Computed values

According to Boltzmann equation in the hybrid HSE06, monoclinic Ni(ClO3)2 (space group P21) (temperature: 300) (remark: without scattering by spins) has a mean lattice thermal conductivity in HSE06 at 300 K of 0.94 W/(m K), a lattice thermal conductivity in its worst direction at 300 K by the Boltzmann equation in HSE06 of 0.57 W/(m K) and a ratio of the best direction's lattice thermal conductivity to the worst's at 300 K by the Boltzmann equation in HSE06 of 2.09. According to r2SCAN+rVV10 with independent particles and HSE06's gap, where absorption reaches 1 per μm, monoclinic ordered Hf0.5Zr0.5Cl4 (space group C2) (gap: HSE06, wavelength: 589, thickness: 500) (remark: by direct transitions alone, 0.13 eV above the indirect gap) has a photon energy at which absorption reaches 1 per μm of 4.50 eV. According to r2SCAN, the (130) surface plane of orthorhombic Ta5W2Mo2B2 (space group Cmmm) has a surface energy of 3.58 J/m2. At the PBEsol level, triclinic MnIrP8 (space group P-1) shows a density of 5.60 g/cm³ and an energy above competing phases of 56 meV/atom. At the r2SCAN+rVV10 level, tetragonal BeAl2SiN4 (space group I-4) shows a shear modulus of 152 GPa and a Young's modulus of 372 GPa. At the r2SCAN+rVV10 level, monoclinic CsB3Se5 (space group P21) shows a net moment of 0.00 μB/atom. According to r2SCAN, Zr10Co9CuSn2Bi8 (space group P-4) (temperature: 300) has a lattice thermal conductivity in its best direction at 300 K by the Boltzmann equation in r2SCAN of 11.35 W/(m K), a mean lattice thermal conductivity with one isotope of each element at 300 K by the Boltzmann equation in r2SCAN of 9.82 W/(m K), a share of the heat-carrying phonons' scattering that is by four-phonon collisions at 300 K by the Boltzmann equation in r2SCAN of 2.6 %, a free path beyond which half of the heat is carried at 300 K by the Boltzmann equation in r2SCAN of 75.5 nm, a lattice thermal conductivity along a at 300 K by the Boltzmann equation in r2SCAN of 8.78 W/(m K) and a lattice thermal conductivity along b at 300 K by the Boltzmann equation in r2SCAN of 8.78 W/(m K). At the r2SCAN level, cubic YRhTe (space group F-43m) (temperature: 600, carriers: holes, doping: 19) shows a mobility of holes at 600 K by AMSET along the second-best axis of 172 cm²/(V s), a share of polar phonons in the pure crystal's scattering of holes at 600 K of 98 %, a rate at which polar phonons scatter holes in the pure crystal at 600 K of 34.2 per ps, a mobility with 10¹⁹ holes per cm³ at 600 K by AMSET of 124 cm²/(V s), a conductivity with 10¹⁹ holes per cm³ at 600 K by AMSET of 199 S/cm and a peak power factor with holes at 600 K by AMSET along the best axis of 30.6 μW/(cm K²). According to the Boltzmann equation for a metal (on r2SCAN's electron-phonon coupling, with PBEsol's spin-orbit correction), cubic PdPtBe4 (space group F-43m) (spin-orbit: if heavy) has a phonon-limited resistivity at 300 K of 16.15 μΩ cm, a phonon-limited resistivity at 300 K along the best direction in r2SCAN, with any correction for spin-orbit coupling of 16.15 μΩ cm, a ratio of the highest to the lowest resistivity by direction in r2SCAN, with any correction for spin-orbit coupling of 1.00, a mean free path of electrons at 300 K in r2SCAN, with any correction for spin-orbit coupling of 5.7 nm, a Drude lifetime of the electrons at 300 K in r2SCAN, with any correction for spin-orbit coupling of 6.4 fs and a resistivity at 300 K of a square wire 8 nm wide in r2SCAN, with any correction for spin-orbit coupling of 26.9 μΩ cm. According to r2SCAN+rVV10, orthorhombic PH2F3 (space group Imm2) has a density of 2.22 g/cm³, an energy above competing phases of 76 meV/atom and a cohesive energy of 3.52 eV/atom. At the r2SCAN level, the (010) surface of Ag2PdO3 (space group Cm) shows a surface energy of 1.10 J/m2. At the r2SCAN level, orthorhombic ScSbS3 (space group Pnma) shows a density of 3.69 g/cm³, an energy above competing phases of 1 meV/atom and a cohesive energy of 4.34 eV/atom. According to HSE06, tetragonal LiMgAsS4 (space group I-4) has a calculated band gap of 3.20 eV. At the r2SCAN level, the (210) surface plane of cubic Rh2As (space group Fm-3m) shows a work function of 4.85 eV. At the r2SCAN+rVV10 level, the (0001) surface plane of trigonal PtSnS4 (space group P-3m1) shows a surface energy of 0.16 J/m2. At the r2SCAN level, cubic Nb6IrSi (space group Pm-3) shows a volume of 16.8 Å³/atom.